DFT results

Within GGA-PBE, orthorhombic Li2In3Sn2Pb [Pmmm, no. 47] (biaxially strained by +1.5% in the (001) plane) is found to have a maximum distance from Pb to its first-shell neighbors of 3.336 Å and a (001) out-of-plane strain of -2.733 %.
orthorhombic Ag2PbGeTe4 [Ama2, no. 40] (biaxially strained by -2.4% in the (001) plane) was studied in r²SCAN, where its maximum distance from Pb to its first-shell neighbors equals 3.919 Å and its (001) out-of-plane strain equals 2.442 %.
monoclinic Pb3Sn2TiO9 [Pm, no. 6] (biaxially strained by -0.8% in the (001) plane) was studied in GGA-PBEsol, where its maximum distance from Pb to its first-shell neighbors equals 2.757 Å and its (001) out-of-plane strain equals 0.813 %.
Within r²SCAN, orthorhombic Pb3CdSn2S6 [Cmmm, no. 65] (biaxially strained by -0.75% in the (100) plane) is found to have a maximum distance from Pb to its first-shell neighbors of 3.170 Å and a (100) out-of-plane strain of 0.219 %.
Within GGA-PBE, Pb2ZrTiO6 [Pmm2] (+2% biaxial strain in the (010) plane) is found to have a maximum distance from Pb to its first-shell neighbors of 2.955 Å and a (010) out-of-plane strain of -1.339 %.
orthorhombic PbSiGe2 [Pmm2, no. 25] was studied in GGA-PBE, where its maximum distance from Pb to its first-shell neighbors equals 2.721 Å.